Within r2SCAN+rVV10, K2Nb(O2)F5 [Cmcm, #63] is found to have a net moment of 0.0 μB/atom.
ScSiTe [P4/nmm] was studied in r²SCAN, where its net moment equals 0.0 μB/atom.
Within r²SCAN, Ti4WC4N [P6_3/mmc, #194] is found to have a net moment of 0.0 μB/atom.
Mn2GeO6 [Pbcn, #60] was studied in r²SCAN, where its net moment equals 0.0 μB/atom.